We ran DFT (PBEsol) on trigonal Ti2Hf2C [P-3m1] (keeping the Hf2Ti2O lattice) (remark: without LO-TO splitting) and found that its maximum zone-center phonon frequency (no LO-TO splitting) is 613 cm^-1.

We ran DFT (r2SCAN) on tetragonal ZnCaBa [P4/mmm] and found that its DOS within ~0.2 eV of EF is 0.831 states/eV per atom, its isotropically averaged Drude plasma energy is 3.683 eV, its ab-plane unscreened plasma frequency is 4.004 eV, its c-axis Drude plasma frequency is 2.939 eV, its ⟨ρλ⟩ (orientational average) is 19.03 10⁻¹⁶ Ω m² and its in-plane ρλ product is 16.26 10⁻¹⁶ Ω m².